Simulation summary

crystal; space group; system; method; remark; net spin moment of the cell [μB]; largest spin moment on one atom [μB]
Zn3SSeTe; P3m1, no. 156; Sb incorporated on the Se sublattice (Sb(Se)) (site 1 of 2), 1/6 substitution; HSEsol; doubtful; 0.000; 0.000
tungsten molybdenum selenide (WMoSe4); Pmmn, no. 59; neutral antisite Se on the Mo sublattice (Se(Mo)), supercell size: 24 atoms; r2SCAN+rVV10; doubtful: the moment doesn't fit the electron count, so bands are partly filled on this k-mesh; 0.625; 0.379
α-cristobalite silicon(IV) oxide; -; Sb incorporated on the Si sublattice (Sb(Si)), 1/8 substitution; DFT (PBE); -; 1; 0.466
ZrHf3S3Se5; P3m1, no. 156; Ta incorporated on the Hf sublattice (Ta(Hf)) (site 3 of 3), 1/9 substitution; DFT-LDA; doubtful: the moment doesn't fit the electron count, so bands are partly filled on this k-mesh; 0.577; 0.221
GaAl2N3; Pm; Ti substituting for Ga (site 1 of 2), 1 in 4; DFT (PBE); doubtful: the moment doesn't fit the electron count, so bands are partly filled on this k-mesh; 0.812; 0.565
β-YPS; C2/m, no. 12; neutral missing Si atom (V(Si)), supercell size: 33 atoms; DFT (PBE); -; 4; 0.906
MoSTe; P-3m1; neutral S vacancy, under +3% of biaxial strain in the (0001) plane (on the ordered crystal's own axes), 24-atom cell; rev-vdW-DF2; doubtful; 0.125; 0.039
scandium indium aluminum nitride (ScInAl2N4); I-4, no. 82; neutral missing Sc atom (V(Sc)), supercell size: 32 atoms; DFT (PBEsol); -; 1; 0.167
HfZrSi2O8; I-4m2; Ga substituting for Si (site 1 of 2), 1 in 6; DFT (PBE); doubtful: the moment doesn't fit the electron count, so bands are partly filled on this k-mesh; 0.771; 0.070
Pb2SSe; Pm, no. 6; As incorporated on the Se sublattice (As(Se)), 25% As substitution; DFT (PBE); doubtful; 0.368; 0.070
magnesium zinc oxide (Mg3ZnO4); Cmmm, no. 65; neutral missing Zn atom (V(Zn)), supercell size: 32 atoms; DFT-LDA; -; 1.99; 0.184
zinc-blende carborundum; -; Al incorporated on the Si sublattice (Al(Si)), 1/27 substitution; DFT (PBEsol); doubtful; 0.002; 0.000
magnesium zinc oxide (MgZnO2); R-3m, no. 166; neutral missing Zn atom (V(Zn)), +2.4% biaxial strain in the (0001) plane (cubic {111}), 28-atom supercell; DFT (PBEsol); -; 2; 0.159
In2BAlN4; I-4, no. 82; Cd incorporated on the In sublattice (Cd(In)) (site 2 of 2), 1/10 substitution; r2SCAN meta-GGA; -; 0.994; 0.110
Y4MgZnS8; F-43m; P substituting for S (next to 1 Zn), 12.5% P; WC; -; 0.914; 0.226
Sn2GeS2Se4; -; As incorporated on the Se sublattice (As(Se)) (site 1 of 4) in a sheet, 25% As substitution; DFT (PBE); doubtful; 0.193; 0.035
LiAgTaNbO6; C2; neutral Nb interstitial, 30-atom cell; LAK; -; 1; 0.646
alpha-trisilicon tetranitride; -; neutral missing N atom (V(N)) (site 4 of 4), supercell size: 28 atoms; DFT (PBE); -; 0.999; 0.108
MgCd3Zn4O8; Cm; neutral Zn vacancy (site 3 of 3), 32-atom cell; r2SCAN+rVV10; -; 1.93; 0.358
Ga3Al3AsP5; P1; Pb substituting for Al (site 1 of 3), 1 in 9; revTPSS; -; 1; 0.087
dicopper sulfate; Fddd, no. 70; neutral antisite S on the Cu sublattice (S(Cu)), supercell size: 28 atoms; rVV10; -; 1; 0.326
titanium orthosilicate; C2, no. 5; N incorporated on the O sublattice (N(O)) (site 5 of 5), 4.17% N substitution; r2SCAN meta-GGA; -; 1; 0.542
Pt2Ti2SiGe; P-4m2, no. 115; Ir incorporated on the Pt sublattice (Ir(Pt)), 1/8 substitution; DFT (PBEsol); doubtful; 0.349; 0.037
iridium monosilicide; P213, no. 198; Mn incorporated on the Ir sublattice (Mn(Ir)), 1/16 substitution; SCAN; doubtful: the cell isn't fully relaxed; 1.778; 1.888